DFT results

Formula  Symmetry  Functional  Resistivity–mean free path product along the worst axis [×10⁻¹⁶ Ω m²]
Sc₄W₂Ga₃C₃  #15  r²SCAN  50.9